Calculated properties

According to r2SCAN+rVV10, the reaction Si-H + HCl → Si-Cl + H2 of one molecule with one Si-H bond in amorphous Si36N22C28H54 (SiCN:H, [H] = 39 at.%) (at one 1.49 Å bond picked as typical, with the attacked Si bonded to 1 H, 2 N and 1 C, and the leaving H to 1 Si) (remark: not checked against measurements; the glass is a bond-switching model) has a relative energy ΔE of the reactant complex (free gas + empty glass = 0) of -0.30 eV.
At the r2SCAN on r2SCAN+rVV10 geometries level, the reaction Ta-O + NH3 → Ta-NH2 + H-O of one molecule with one Ta-O bond in amorphous Ta2O5 (at one 2.04 Å bond picked for a low transition state, with the attacked Ta bonded to 6 O, and the leaving O to 2 Ta at an angle of 159° to the bond) (remark: not checked against measurements; a learned potential made the glass; other bonds change too; the search is unsure in glasses with a metal; includes a lasting rearrangement of the glass) shows a relative energy ΔE of the reactant complex (free gas + empty glass = 0) of -0.48 eV.
According to PBE0-D3(BJ) on r2SCAN+rVV10 geometries, the reaction Si-O + HF → Si-F + H-O of one molecule with one Si-O bond in amorphous Si44O66 (SiOₓ, x = 1.5) (at one 1.65 Å bond picked for a low transition state, with the attacked Si bonded to 3 O and 1 Si, and the leaving O to 2 Si at an angle of 136° to the bond) (remark: not checked against measurements; the glass is a bond-switching model) has a relative energy ΔE of the reactant complex (free gas + empty glass = 0) of -0.34 eV.
According to r2SCAN on r2SCAN+rVV10 geometries, the reaction Si-C + HF → Si-F + H-C of one molecule with one Si-C bond in hydrogenated amorphous silicon carbide (SiC:H) with 42% H (modelled as Si40C44H60) (at one 1.92 Å bond picked as typical, with the attacked Si bonded to 4 C, and the leaving C to 2 H and 2 Si at angles of 103°, 109° and 120° to the bond) (remark: not checked against measurements; the glass is a bond-switching model) has a relative energy ΔE of the reactant complex (free gas + empty glass = 0) of 0.56 eV.
According to r2SCAN on r2SCAN+rVV10 geometries, the reaction Ti-O + H2O → Ti-OH + H-O of one molecule with one Ti-O bond in SrTiO3 in the amorphous state (at one 1.8 Å bond picked for a low transition state, with the attacked Ti bonded to 5 O, and the leaving O to 1 Ti and 3 Sr at angles of 100°, 100° and 106° to the bond) (remark: not checked against measurements; a learned potential made the glass; other bonds change too; the search is unsure in glasses with a metal) has a relative energy ΔE of the reactant complex (free gas + empty glass = 0) of -0.69 eV.
According to r2SCAN+rVV10, the reaction Si-N + NH3 → Si-NH2 + H-N of one molecule with one Si-N bond in amorphous Si4O5N2 (at one 1.71 Å bond picked as typical, with the attacked Si bonded to 1 O and 3 N, and the leaving N to 3 Si at angles of 113° and 119° to the bond) (remark: not checked against measurements; a learned potential made the glass; other bonds change too) has a relative energy ΔE of the reactant complex (free gas + empty glass = 0) of -0.55 eV.
At the rev-vdW-DF2 on r2SCAN+rVV10 geometries level, the reaction Si-CH3 + HF → Si-F + CH4 of one molecule with one Si-CH3 bond in Si22C22O33H66 supercell representing low-k OSG (SiCOH) with one terminal methyl per Si (at one 1.84 Å bond picked as typical, with the attacked Si bonded to 3 O and 1 C, and the leaving C to 3 H and 1 Si at angles of 110°, 111° and 113° to the bond) (remark: not checked against measurements; the glass is a bond-switching model) shows a relative energy ΔE of the reactant complex (free gas + empty glass = 0) of -0.49 eV.
At the rev-vdW-DF2 on r2SCAN+rVV10 geometries level, the reaction Si-F + HCl → Si-Cl + HF of one molecule with one Si-F bond in fluorosilicate glass (SiOF) with 7% F (modelled as Si36F8O68) (at one 1.58 Å bond picked for a low transition state, with the attacked Si bonded to F at 1.58, O at 1.61, O at 1.61 and O at 1.61 Å, and the leaving F to 1 Si) (remark: not checked against measurements; the glass is a bond-switching model) shows a relative energy ΔE of the reactant complex (free gas + empty glass = 0) of -0.34 eV.
At the r2SCAN on r2SCAN+rVV10 geometries level, the reaction Si-CH3 + H2O → Si-OH + CH4 of one molecule with one Si-CH3 bond in porous organosilicate glass (SiCOH) with a CH3:Si ratio of 2:3 (Si27C18O45H54 model) (at one 1.84 Å bond picked as typical, with the attacked Si bonded to 3 O and 1 C, and the leaving C to 3 H and 1 Si at angles of 111°, 111° and 111° to the bond) (remark: not checked against measurements; the glass is a bond-switching model) shows a relative energy ΔE of the reactant complex (free gas + empty glass = 0) of -0.32 eV.
At the r2SCAN+rVV10 level, the reaction C=C + H2O → C(OH)-CH of one molecule with one C=C bond in hydrogen-containing amorphous carbon (36 at.% H, cell formula C96H54) (at one 1.34 Å bond picked for a low transition state, with the attacked C bonded to 3 C, and the double bond's other C to 1 H and 2 C at angles of 116° and 128° to the bond) (remark: not checked against measurements; the glass is a bond-switching model) shows a relative energy ΔE of the reactant complex (free gas + empty glass = 0) of -0.41 eV.
According to rev-vdW-DF2 on r2SCAN+rVV10 geometries, the reaction Si-C + H2 → Si-H + H-C of one molecule with one Si-C bond in amorphous SiBCN with 8% H (modelled as Si28B24N54C8H10) (at one 1.82 Å bond picked for a low transition state, with the attacked Si bonded to 3 N and 1 C, and the leaving C to 1 B and 2 Si at angles of 106° and 133° to the bond) (remark: not checked against measurements; the glass is a bond-switching model; other bonds change too; this glass's gap and easiest reactions may be those of defects; counted from a lower form of the glass) has a relative energy ΔE of the reactant complex (free gas + empty glass = 0) of -0.19 eV.
At the r2SCAN on r2SCAN+rVV10 geometries level, the reaction Si-H + H2O → Si-OH + H2 of one molecule with one Si-H bond in silicon (amorphous, hydrogenated, 10 at.% H, cell formula H12Si108) (at one 1.5 Å bond picked for a low transition state, with the attacked Si bonded to H at 1.50, Si at 2.30, Si at 2.32 and Si at 2.32 Å, and the leaving H to 1 Si) (remark: not checked against measurements; a learned potential made the glass; some cells of the glass have a lower form) shows a relative energy ΔE of the reactant complex (free gas + empty glass = 0) of -0.30 eV.
At the r2SCAN on r2SCAN+rVV10 geometries level, the reaction B-O + HF → B-F + H-O of one molecule with one B-O bond in BPSG (Si28B6P4O75 model, Si:B:P = 14:3:2) (at one 1.35 Å bond picked for a low product, with the attacked B bonded to 3 O, and the leaving O to 1 B and 1 Si at an angle of 134° to the bond) (remark: not checked against measurements; the glass is a bond-switching model) shows a relative energy ΔE of the reactant complex (free gas + empty glass = 0) of -0.34 eV.
According to PBE0-D3(BJ) on r2SCAN+rVV10 geometries, the reaction Si-O + H2O → Si-OH + H-O of one molecule with one Si-O bond in densified a-SiO2 (at one 1.62 Å bond picked for a low transition state, with the attacked Si bonded to 4 O, and the leaving O to 2 Si at an angle of 138° to the bond) (remark: not checked against measurements; the glass is a bond-switching model) has a relative energy ΔE of the reactant complex (free gas + empty glass = 0) of -0.44 eV.
At the r2SCAN on r2SCAN+rVV10 geometries level, the reaction P-O + H2O → P-OH + H-O of one molecule with one P-O bond in PSG with a 1:8 P:Si atomic ratio (modeled as Si32P4O74) (at one 1.56 Å bond picked for a low transition state, with the attacked P bonded to 4 O, and the leaving O to 1 P and 1 Si at an angle of 153° to the bond) (remark: not checked against measurements; the glass is a bond-switching model) shows a relative energy ΔE of the reactant complex (free gas + empty glass = 0) of -0.37 eV.
According to r2SCAN+rVV10, the reaction Ca-O + H2O → Ca-OH + H-O of one molecule with one Ca-O bond in CaMgSi2O6 in the amorphous state (at one 2.27 Å bond picked as typical, with the attacked Ca bonded to 6 O, and the leaving O to 1 Si and 2 Ca at angles of 117° and 135° to the bond) (remark: not checked against measurements; a learned potential made the glass; other bonds change too; the search is unsure in glasses with a metal) has a relative energy ΔE of the reactant complex (free gas + empty glass = 0) of -0.74 eV.
At the r2SCAN+rVV10 level, the reaction Si-C + NH3 → Si-NH2 + H-C of one molecule with one Si-C bond in organosilicate glass (SiCOH) with CH2 as a quarter of its bridges (modelled as Si32C16O48H32) (at one 1.84 Å bond picked for a low product, with the attacked Si bonded to 3 O and 1 C, and the leaving C to 2 H and 2 Si at angles of 106°, 111° and 117° to the bond) (remark: not checked against measurements; the glass is a bond-switching model) shows a relative energy ΔE of the reactant complex (free gas + empty glass = 0) of -0.46 eV.
According to r2SCAN+rVV10, the reaction Si-N + H2S → Si-SH + H-N of one molecule with one Si-N bond in a-SiN:H ([H] = 20 at.%, cell composition Si44N62H26) (at one 1.75 Å bond picked as typical, with the attacked Si bonded to 4 N, and the leaving N to 3 Si at angles of 112° and 124° to the bond) (remark: not checked against measurements; the glass is a bond-switching model) has a relative energy ΔE of the reactant complex (free gas + empty glass = 0) of 0.81 eV.
According to r2SCAN on r2SCAN+rVV10 geometries, the reaction Si-N + NH3 → Si-NH2 + H-N of one molecule with one Si-N bond in Si2N2O in the amorphous state (at one 1.72 Å bond picked as typical, with the attacked Si bonded to 4 N, and the leaving N to 3 Si at angles of 118° and 128° to the bond) (remark: not checked against measurements; a learned potential made the glass) has a relative energy ΔE of the reactant complex (free gas + empty glass = 0) of 1.04 eV.
According to PBE0-D3(BJ) on r2SCAN+rVV10 geometries, the reaction Si-O + H2O → Si-OH + H-O of one molecule with one Si-O bond in borosilicate glass (BSG) with 4 B atoms per 15 Si atoms (Si30B8O72 cell) (at one 1.63 Å bond picked as typical, with the attacked Si bonded to 4 O, and the leaving O to 2 Si at an angle of 124° to the bond) (remark: not checked against measurements; the glass is a bond-switching model) has a relative energy ΔE of the reactant complex (free gas + empty glass = 0) of -0.52 eV.
At the r2SCAN on r2SCAN+rVV10 geometries level, the reaction Si-O + H2O → Si-OH + H-O of one molecule with one Si-O bond in H-free a-SiO_xC_y with 9 at.% C (cell composition Si42C10O64) (at one 1.68 Å bond picked for a low transition state and for a low product, with the attacked Si bonded to 3 O and 1 C, and the leaving O to 2 Si at an angle of 125° to the bond) (remark: not checked against measurements; the glass is a bond-switching model) shows a relative energy ΔE of the reactant complex (free gas + empty glass = 0) of -0.37 eV.
At the rev-vdW-DF2 on r2SCAN+rVV10 geometries level, the reaction Si-O + HF → Si-F + H-O of one molecule with one Si-O bond in organosilicate glass (SiCOH) with one methyl group to three Si (modelled as Si30C10O55H30) (at one 1.63 Å bond picked for a low product, with the attacked Si bonded to 3 O and 1 C, and the leaving O to 2 Si at an angle of 151° to the bond) (remark: not checked against measurements; the glass is a bond-switching model) shows a relative energy ΔE of the reactant complex (free gas + empty glass = 0) of -0.02 eV.
At the rev-vdW-DF2 on r2SCAN+rVV10 geometries level, the reaction Si-O + H2 → Si-H + H-O of one molecule with one Si-O bond in amorphous SiOCN with 11 at.% H (Si40O40N18C10H14 model) (at one 1.63 Å bond picked as typical, with the attacked Si bonded to 3 O and 1 C, and the leaving O to 2 Si at an angle of 160° to the bond) (remark: not checked against measurements; the glass is a bond-switching model) shows a relative energy ΔE of the reactant complex (free gas + empty glass = 0) of 0.27 eV.
At the r2SCAN on r2SCAN+rVV10 geometries level, the reaction Si-N + HF → Si-F + H-N of one molecule with one Si-N bond in hydrogenated amorphous silicon carbonitride (SiCN:H) with 21% H (modelled as Si46N32C26H28) (at one 1.79 Å bond picked for a low product, with the attacked Si bonded to 1 H and 3 N, and the leaving N to 3 Si at angles of 89° and 120° to the bond) (remark: not checked against measurements; the glass is a bond-switching model; this glass's gap and easiest reactions may be those of defects) shows a relative energy ΔE of the reactant complex (free gas + empty glass = 0) of -0.51 eV.